DFT results

β-Si3N4(0001) with 6.0 OH and 6.0 NH per nm², carrying the product of O-H* + RuCp2 → O-Ru(C5H5)* + CpH, reaction Ru(C5H5)* + H2 → RuH(C5H5)* + H* (with that H on an atom that held the fragment), 1.50 nm² cell; HSE06-D3(BJ)//r²SCAN+rVV10 (remark: not checked against measurements; the slab has a lower form); reaction energy (from the separated reactants to the adsorbed products, with the surface annealed): -0.28 eV